Formula & Symmetry & Case & Method & Remark & Work function φ [eV] \\
\hline
HfNb2Sn & P21/m & (010) surface, 5.4 Å thick layer & DFT (r2SCAN) & - & 3.87 \\
Fe3N2 & Pnma & (001) surface, 22.0 Å thick layer & AM05 & - & 4.54 \\
PdTa2 & P4/nmm & (100) surface, 8.2 Å thick layer & r2SCAN+D3(BJ)-ATM & - & 3.93 \\
Cu2AsCl & P3m1 & (11-20) surface, 8.3 Å film & DFT (PBEsol) & - & 5.42 \\
NbRhRuSc & F-43m & (110) surface, 8.9 Å thick layer & DFT (PBEsol) & - & 4.24 \\
Sc3Hf2ZrN6 & C2/m & (010) surface, 4.8 Å film & HSEsol & - & 2.80 \\
AlAsC2Mn4 & P-6m2 & (11-20) surface, 4.4 Å thick layer & hybrid DFT (HSE06) & doubtful & 4.45 \\
Al2B2Fe3 & Cmmm & (110) surface, 5.7 Å thick layer & DFT (PBEsol) & - & 4.55 \\
HfNi2Ti & P21/m & (100) surface, 9.5 Å thick layer & DFT (r2SCAN) & - & 4.01 \\
HfNZr2 & R-3m & (11-20) surface, 9.6 Å thick layer & DFT-LDA & - & 3.35 \\
InPd2Zr & - & (110)-cut slab, thickness ≈ 9 Å & DFT (PBEsol) & - & 4.02 \\
In2SeTe & R-3m & (11-20) surface, 4.2 Å thick layer & DFT-LDA & - & 5.03 \\